r²SCAN predicts that an O vacancy holding one H in amorphous In-Sn oxide (In:Sn = 1:1) (mean over sites) (remark: a learned potential made the glass; not checked against measurements) has a reaction energy per H of filling the vacancy from H2 gas (negative if favourable) (charge 0 when empty and +1 when filled, Fermi level at the conduction band minimum) of -0.50 eV and a reaction energy per H of filling the vacancy from H2 gas (negative if favourable) (charge +2 when empty and +1 when filled, Fermi level at the conduction band minimum) of -0.09 eV.
HSE predicts that H_O in a-InNbO (In:Nb = 5:1) (averaged over sites) (remark: a learned potential made the glass; not checked against measurements) has a reaction energy per H of filling the vacancy from H2 gas (negative if favourable) (charge 0 when empty and +1 when filled, Fermi level at the conduction band minimum) of -0.18 eV and a reaction energy per H of filling the vacancy from H2 gas (negative if favourable) (charge +2 when empty and +1 when filled, Fermi level at the conduction band minimum) of -0.04 eV.